pristine tungsten (110) substrate, surface W atom (bonded to 10 W, and to N of the adsorbate; 0.2 Å above the adsorbate-free surface's top heavy atom; one of 3 alike) beside intact adsorbed Ti(NMe2)4, coverage 0.88 per nm²
functional: r²SCAN ΔSCF on r²SCAN+rVV10 geometries
remark: its lab check passed, but had no case like this; at best metastable, as a reacted form is lower
W 4f7/2 core-level binding energy relative to EF (calibrated against one experimental peak): 31.29 eV
ΔBE(W 4f7/2) vs. the substrate peak: -0.10 eV
ΔBE_initial(W 4f7/2) vs. substrate peak: -0.02 eV
final-state component of the W 4f7/2 CLS (referenced to the substrate line): -0.08 eV

amorphous Al2O3 MIM capacitor with W(110) electrodes, W atom (bonded to 14 W at 2.73 to 3.22 Å; 4.4 Å into the electrode from the electrode's outer plane) in a stack
functional: LAK ΔSCF on r²SCAN geometries
remark: atoms' shifts narrowly missed their lab check; one small model of the interface; the stack has a lower, rebuilt form
Fermi-level-referenced W 4f7/2 binding energy (calibrated with one measured line): 31.17 eV
relative W 4f binding energy (mean line inside the electrode set to zero): -0.01 eV

clean α-Al2O3(0001), W atom (in F4W; bonded to 4 F, and to 3 O of the surface) of the adsorbed product of the step WF5* → WF4* + F* (earlier: WF6 dissociates at its bond to F), coverage 0.73 per nm²
functional: r²SCAN ΔSCF on r²SCAN+rVV10 geometries
remark: its lab check passed, but had no case like this; its calibration, in a metal, may not carry over; the product may have lower forms; less sure, as electrons probably drifted into a level that the hole pulls down; functionals disagree widely; less sure for a transition metal in a compound
W 4f7/2 binding energy (referenced to the vacuum level of the adsorbate-free surface, calibrated to one measured line): 42.03 eV

monoclinic HfO2(010) with tungsten(110) top and bottom electrodes, W atom (bonded to 10 W at 2.65 to 3.15 Å and 1 Hf at 3.15 Å; 3.8 Å from the defect's centre; in the electrode's outer plane) at N on O's site (1.5 Å outside the electrode's outer plane) in a stack
functional: LAK ΔSCF on r²SCAN geometries
remark: atoms' shifts narrowly missed their lab check; one small model of the interface; atoms move off their sites
Fermi-level-referenced W 4f7/2 binding energy (calibrated with one measured line): 30.54 eV
W 4f XPS chemical shift from the mean line of the electrode interior in the defect-free stack: -0.53 eV

bare Ta(110), W atom (in C5O5W; bonded to 5 C, and to 2 Ta of the surface) of reacted W(CO)6 (split into C5O5W (on Ta) and CO (on Ta)), coverage 0.81 per nm²
functional: RPBE ΔSCF on r²SCAN+rVV10 geometries
remark: its lab check passed, but had no case like this; its calibration, in a metal, may not carry over; other products may be lower; less sure for a transition metal in a compound
W 4f7/2 core-level binding energy relative to EF (calibrated against one experimental peak): 31.24 eV

hydroxylated monoclinic ZrO2 (-111) facet with 4.5 μ-OH groups per nm², W atom (bonded to 6 C) of intact adsorbed W(CO)6, coverage 0.75 per nm²
functional: PBEsol ΔSCF on r²SCAN+rVV10 geometries
remark: its lab check passed, but had no case like this; its calibration, in a metal, may not carry over; less sure for a transition metal in a compound
W 4f7/2 binding energy (referenced to the vacuum level of the adsorbate-free surface, calibrated to one measured line): 37.37 eV

hydroxylated monoclinic HfO2(-111) surface (2.3 terminal OH/nm², 2.3 bridging OH/nm²), W atom (bonded to 6 Cl, and to O of the surface) of intact adsorbed WCl6, coverage 0.76 per nm²
functional: r²SCAN ΔSCF on r²SCAN+rVV10 geometries
remark: its lab check passed, but had no case like this; its calibration, in a metal, may not carry over; at best metastable, as a reacted form is lower; a bond of the surface opens; less sure, as electrons probably drifted into a level that the hole pulls down; less sure for a transition metal in a compound
W 4f7/2 binding energy (referenced to the vacuum level of the adsorbate-free surface, calibrated to one measured line): 41.06 eV